Computed values

HSE06 ΔSCF on r²SCAN+rVV10 geometries predicts that a C atom (in a molecule with no bond to the surface; bonded to 2 H and 2 C; one of 2 alike) of intact adsorbed 3-hexyne on silylated SiO<sub>2</sub> (α-cristobalite, (101) face) with 2.4 –OSi(CH₃)₃ and 2.4 residual OH per nm² (adsorbate coverage of 0.61 per nm²) (remark: its lab check passed, but had no case like this; one of several forms of this termination; at best metastable, as a reacted form is lower) has a C 1s core-level binding energy (CLBE, from the surface's pre-adsorption vacuum level, aligned to one measured peak) of 290.64 eV.